Q: What does r2SCAN meta-GGA give for MnCoAl$_{2}$(103) surface (P4/mmm)?
A: The surface energy per unit area is 2.0 J/m².

Task: estimate the r2SCAN meta-GGA result for the (210) surface of SrCo2H6 (Pmma).
Answer: surface energy per unit area 0.7 J/m²